DFT results

Calculations on HfTi2N3 (Immm) with PBEsol + spin-orbit coupling yield a phonon cutoff energy of 83 meV.
With PBEsol + spin-orbit coupling, we obtain for trigonal YScPt2Ga2 (P-3m1) a phonon cutoff energy of 33 meV.
Calculations on rhombohedral Sc2AsS (R-3m) with r²SCAN yield a phonon cutoff energy of 37 meV.
Calculations on tetragonal BaPdSn3 (I4mm) with PBEsol + spin-orbit coupling yield a phonon cutoff energy of 23 meV.
Calculations on NiAs-type PtSb (P63/mmc) with PBEsol + spin-orbit coupling yield a phonon cutoff energy of 25 meV.
With r²SCAN, we obtain for NiAs-type CuSn (P63/mmc) a phonon cutoff energy of 30 meV.
Calculations on Sc3Si5 (P-62m) with r²SCAN yield a phonon cutoff energy of 53 meV.
Calculations on tetragonal TaRu3 (I4/mmm) with PBEsol + spin-orbit coupling yield a phonon cutoff energy of 29 meV.
Calculations on CaRh6As4 (P-6m2) with r²SCAN yield a phonon cutoff energy of 33 meV.
With r²SCAN, we obtain for CaAu (Cmcm) a phonon cutoff energy of 24 meV.
With PBEsol + spin-orbit coupling, we obtain for La2RhIrB2N2 (P-4m2) a phonon cutoff energy of 120 meV.
Calculations on hexagonal SrIn2 (P63/mmc) with r²SCAN yield a phonon cutoff energy of 20 meV.
Calculations on orthorhombic Ni3B (Pnma) with r²SCAN yield a phonon cutoff energy of 81 meV.
Calculations on rhombohedral V2WMo2 (R-3m) with PBEsol + spin-orbit coupling yield a phonon cutoff energy of 38 meV.
With r²SCAN, we obtain for NaZn13-type BaCu13 a phonon cutoff energy of 32 meV.
Calculations on CdI2-type RhTe2 with PBEsol + spin-orbit coupling yield a phonon cutoff energy of 25 meV.
Calculations on tetragonal LuAu4 (I4/m) with PBEsol + spin-orbit coupling yield a phonon cutoff energy of 18 meV.
With r²SCAN, we obtain for tetragonal SrPdCuGe2 (I-4m2) a phonon cutoff energy of 26 meV.
With r²SCAN, we obtain for orthorhombic LaNi2AsN (Cmcm) a phonon cutoff energy of 65 meV.
Calculations on tetragonal Nb3Au2 (I4/mmm) with PBEsol + spin-orbit coupling yield a phonon cutoff energy of 31 meV.
Calculations on trigonal Co2Al2Ge (P-3m1) with r²SCAN yield a phonon cutoff energy of 50 meV.
Calculations on orthorhombic TbNiAl2 (Cmcm) with r²SCAN yield a phonon cutoff energy of 46 meV.
With PBEsol on HSE06 bands, we obtain for CB electrons in hexagonal CdS a phonon cutoff energy of 37 meV.
Calculations on tetragonal TaSiAs (P4/nmm) with PBEsol + spin-orbit coupling yield a phonon cutoff energy of 60 meV.
With r²SCAN, we obtain for tetragonal LaAg2Si2 (I4/mmm) a phonon cutoff energy of 53 meV.
With r²SCAN, we obtain for ErP (Fm-3m) a phonon cutoff energy of 40 meV.
With r²SCAN, we obtain for tetragonal La2Zn7In (P-4m2) a phonon cutoff energy of 27 meV.
With PBEsol on HSE06 bands, we obtain for holes in orthorhombic ScAlN2 (Pmc21) a phonon cutoff energy of 107 meV.
With PBEsol on HSE06 bands + spin-orbit coupling, we obtain for holes in orthorhombic GaAlN2 (Pmc21) a phonon cutoff energy of 105 meV.
With r²SCAN, we obtain for monoclinic Nd5Ir2 (C2/c) a phonon cutoff energy of 19 meV.
Calculations on Nb3Te (Pm-3n) with PBEsol + spin-orbit coupling yield a phonon cutoff energy of 34 meV.
With r²SCAN, we obtain for TiNbMo (P3m1) a phonon cutoff energy of 34 meV.